Simulation summary

Task: estimate the r²SCAN+rVV10 result for the reaction O-H* + Hf(MeCp)2Me(OMe) → O-Hf(MeCp)2Me* + MeOH (Hf(MeCp)2Me(OMe) = methoxo(methyl)bis(methylcyclopentadienyl)hafnium) at a full inhibitor layer of ethanol (bound by EtOH + OH* → C2H5O* + H2O; 5.9 per nm²) on a-HfO₂ with a surface OH coverage of 6.7 per nm² (1.19 nm² periodic slab model) (remark: a surface atom is drawn up, over an unknown barrier; an unconfirmed saddle; one patch of a glass that a learned potential made).
Answer: shorter of the two reacting H-O distances at the TS 1.18 angstrom, d_long(H-O) of the reacting pairs at the TS 1.22 angstrom, shorter of the two reacting Hf-O distances at the TS 2.19 angstrom and d_long(Hf-O) of the reacting pairs at the TS 2.33 angstrom